Computed values

Y3RhPt2In3 [P-62m] by r²SCAN => reflectance dip wavelength 550 nm, reflectivity at the dip 42 %
LaY4Se6 [Cmcm] by r²SCAN+rVV10 => plasma frequency 3.12 eV, vF,rms 5.34 ×10⁵ m/s, λ × ρ0 28.6 ×10⁻¹⁶ Ω m², plasma frequency along the direction where it is lowest 1.26 eV, highest plasma frequency ωp in any direction 3.83 eV, ρ × λ (best axis) 19.8 ×10⁻¹⁶ Ω m²
Ba3In3Ga2 [P63/mmc] by r²SCAN => NN In–Ga separation 2.88 Å, NN Ba–Ga separation 3.38 Å
La3Cu2Ga7 [R-3m] by r²SCAN => plasma frequency 3.71 eV, vF,rms 4.93 ×10⁵ m/s, λ × ρ0 20.5 ×10⁻¹⁶ Ω m², plasma frequency along the direction where it is lowest 3.29 eV, highest plasma frequency ωp in any direction 3.90 eV, ρ × λ (best axis) 18.8 ×10⁻¹⁶ Ω m²